We ran SCAN+rVV10 on Ga replacing Ge (Ga<sub>Ge</sub>) in Ge1 Si5 [Pmn2<sub>1</sub>] (on 1 of 4 sublattice sites) (remark: doubtful: it includes the strain energy of another functional's geometry) and found that its energy of substitution is 0.7 eV.
When Ca1 H4 O6 Se1 [C2/c] is calculated with HSE06, the computed maximum bandgap in the neighbourhood of the Fermi energy is 6.264 eV and the computed E<sub>LUMO</sub> − E<sub>HOMO</sub> is 6.264 eV.
We ran r2SCAN on a neutral Ta vacancy (next to 6 Co and 6 Ru) in Ta2NbRu4Co5 [Pm] (24-atom cell, from the pure elements) and found that its ΔE<sub>f</sub> is 4.6 eV.
We ran DD-RSH-CAM on a neutral K vacancy defect (Vac<sub>K</sub>) (11-fold site) in As4 K7 Nb1 [Pmn2<sub>1</sub>] (24-atom simulation cell) and found that its net μ<sub>spin</sub> per cell is 1 μ_B and its highest spin magnetic moment among all atomic sites is 0.108 μ_B.
We ran PBEsol on Al replacing Co (Al<sub>Co</sub>) in Co1 P2 W1 [P6<sub>3</sub>/mmc] (on 1 of 8 sublattice sites) and found that its energy of substitution is 1.8 eV.
When Au replacing Co (Au<sub>Co</sub>) in Al4 Co1 Ni3 [P4/mmm] (on 1 of 8 sublattice sites) is calculated with PBEsol, the average DOS within approximately ±0.4 eV of the Fermi level is 0.510 states/eV per atom, the degree of spin polarisation around E<sub>F</sub> is -3.04 %, the net μ<sub>spin</sub> per cell is 2.97 μ_B and the highest spin magnetic moment among all atomic sites is 0.496 μ_B.
When Ge replacing Si (Ge<sub>Si</sub>) (site 5 of 5) in Co2 Hf1 Ni1 Si5 [P3m1] (on 1 of 20 sublattice sites) is calculated with r2SCAN, the energy of substitution is 0.6 eV.
We ran rev-vdW-DF2 on Ge3 In2 Mg3 N8 [P-4] and found that its computed maximum bandgap in the neighbourhood of the Fermi energy is 1.434 eV and its computed E<sub>LUMO</sub> − E<sub>HOMO</sub> is 1.434 eV.
When a neutral Si vacancy in TaNb4Cu4Si4 [I4/m] (26-atom cell, from the pure elements) is calculated with LDA (remark: doubtful: it includes the strain energy of another functional's geometry), the ΔE<sub>f</sub> is 4.2 eV.
We ran vdW-DF3-opt2 on AgGaSTe [Cc] and found that its computed maximum bandgap in the neighbourhood of the Fermi energy is 0.479 eV and its computed E<sub>LUMO</sub> − E<sub>HOMO</sub> is 0.479 eV.
We ran HSE06 on Al5 Ni3 Ru2 [Cmmm] and found that its average DOS within approximately ±0.4 eV of the Fermi level is 0.311 states/eV per atom.
When Ag replacing Pd (Ag<sub>Pd</sub>) (next to 2 Mn, 2 Ni and 8 Pd) in Mn1 Ni1 Pd6 [P4/mmm] (on 1 of 24 sublattice sites) is calculated with r2SCAN, the average DOS within approximately ±0.4 eV of the Fermi level is 0.834 states/eV per atom, the degree of spin polarisation around E<sub>F</sub> is -36.59 %, the net μ<sub>spin</sub> per cell is 27.77 μ_B and the highest spin magnetic moment among all atomic sites is 4.261 μ_B.
We ran r2SCAN on Co2 Pt1 Rh1 [I-4m2] and found that its formation enthalpy is -0.1 eV atom⁻¹.
When In replacing Ge (In<sub>Ge</sub>) in Ge1 Si2 Sn2 [C2/m] (on 1 of 6 sublattice sites) is calculated with rev-vdW-DF2 (remark: doubtful: it includes the strain energy of another functional's geometry), the energy of substitution is 0.7 eV.
When La replacing Mo (La<sub>Mo</sub>) in molybdenum monophosphide [P3m1] (on 1 of 18 sublattice sites) is calculated with PET-MAD-S 1.6 (machine-learned potential), the energy of substitution is 2.1 eV.
We ran mTASK on Sb replacing Ti (Sb<sub>Ti</sub>) in L12 TiPd<sub>3</sub> [Pm-3m] (on 1 of 8 sublattice sites) (remark: doubtful: the average over energy may be far from the value at the Fermi level itself, and can even change the other way) and found that its average DOS within approximately ±0.4 eV of the Fermi level is 0.360 states/eV per atom.
We ran r2SCAN on W replacing Mo (W<sub>Mo</sub>) (site 2 of 2) in Mo1 O6 Y3 [R-3] (on 1 of 4 sublattice sites) and found that its unit-cell edge length a is 9.486 Å, its unit-cell parameter c is 10.88 Å, its doped-site bond distance d<sub>avg</sub>, averaged over the 6 nearest neighbours is 2.159 Å and its atomic volume change ΔΩ/Ω<sub>0</sub> is -0.026 %.
We ran SevenNet-l3i5 (machine-learned potential) on the (100) surface of V4Pd [Fmmm] (10.7 Å film) and found that its surface formation energy is 2.4 J m⁻².
We ran PBEsol on Al4 As2 In1 Sb3 [Cm] and found that its bulk modulus is 57 GPa.
When Cd1 Cu1 Sc3 Si2 Zn2 [Amm2] is calculated with r2SCAN-L, the formation enthalpy is -0.5 eV atom⁻¹.
When F6 Pd1 Sr1 [R-3m] is calculated with PBEsol, the formation enthalpy is -2.3 eV atom⁻¹.
We ran r2SCAN on Cd replacing Ru (Cd<sub>Ru</sub>) in TiSi2-type RuAl<sub>2</sub> (on 1 of 8 sublattice sites) and found that its unit-cell edge length a is 4.739 Å, its cell parameter along the b axis is 8.067 Å, its unit-cell parameter c is 8.916 Å, its doped-site bond distance d<sub>avg</sub>, averaged over the 10 nearest neighbours is 2.743 Å and its atomic volume change ΔΩ/Ω<sub>0</sub> is 3.343 %.
We ran r2SCAN on Cl2 I2 In2 Rb1 Tl1 [P2/m] and found that its bulk modulus is 16 GPa.
We ran r2SCAN on a neutral Co vacancy defect (Vac<sub>Co</sub>) in Al3 Co1 [P-3m1] (36-atom simulation cell) and found that its average outward movement of the atoms coordinating the defect site is -0.076 Å and its largest host-atom relaxation distance is 0.091 Å.